Calculated properties

Crystal	Symmetry	Theory	Result
Ba(NH3)2Br2	R-3m	r2SCAN+rVV10	exfoliation energy 24.5 meV/Å²; exfoliation energy 58 meV/atom; exfoliation energy without relaxing the layer 30.3 meV/Å²; layer ionisation energy 5.61 eV
Ba2MgAg	No. 160	r2SCAN+rVV10	exfoliation energy 31.4 meV/Å²; exfoliation energy 161 meV/atom; layer states at Fermi level 0.85 per eV per atom; layer work function 2.57 eV; layer thickness between outermost nuclei 4.47 Å
CaTeO3	Pca21	r2SCAN+rVV10	exfoliation energy 22.6 meV/Å²; exfoliation energy 59 meV/atom; layer ionisation energy 5.97 eV
La2(C3H2O6)3·6H2O	No. 155	r2SCAN+rVV10	exfoliation energy 40.1 meV/Å²; exfoliation energy 62 meV/atom; exfoliation energy without relaxing the layer 87.4 meV/Å²; layer ionisation energy 6.70 eV
MnTe3	No. 14	r2SCAN+rVV10	exfoliation energy 20.2 meV/Å²; exfoliation energy 83 meV/atom; layer work function 4.95 eV; layer thickness between outermost nuclei 4.16 Å; layer spacing in the crystal 7.13 Å
PbGd2Br2	No. 164	r2SCAN+rVV10	exfoliation energy 13.0 meV/Å²; exfoliation energy 43 meV/atom; layer ionisation energy 4.05 eV
AlPS4	No. 12	r2SCAN+rVV10	exfoliation energy 16.4 meV/Å²; exfoliation energy 54 meV/atom; layer ionisation energy 6.51 eV; layer electron affinity 3.96 eV
Ca(NH3)(H5BN)2	No. 14	r2SCAN+rVV10	exfoliation energy 21.4 meV/Å²; exfoliation energy 20 meV/atom; layer ionisation energy 5.36 eV; layer electron affinity 0.61 eV; layer thickness between outermost nuclei 8.99 Å
Mn2RhO6	P-31m	r2SCAN+U+rVV10	exfoliation energy 22.6 meV/Å²; exfoliation energy 55 meV/atom; exfoliation energy from a better stacking 23.5 meV/Å²; layer ionisation energy 7.78 eV
IrTe2	P-1	r2SCAN+rVV10	exfoliation energy 42.9 meV/Å²; exfoliation energy 190 meV/atom; layer states at Fermi level 0.47 per eV per atom; layer work function 5.08 eV; layer thickness between outermost nuclei 3.23 Å
C11H11NO5Zn	No. 4	r2SCAN+rVV10	exfoliation energy 26.3 meV/Å²; exfoliation energy 32 meV/atom; layer ionisation energy 5.35 eV; layer electron affinity 1.23 eV
SrHPO3·H2O	P21/c	r2SCAN+rVV10	exfoliation energy 28.6 meV/Å²; exfoliation energy 46 meV/atom; exfoliation energy without relaxing the layer 41.6 meV/Å²; layer ionisation energy 7.30 eV; layer electron affinity 0.75 eV